At the r²SCAN level, titanium oxysulfate (TiO(SO4)) (Pna21) shows a net magnetization of 0.00 μ_B/atom.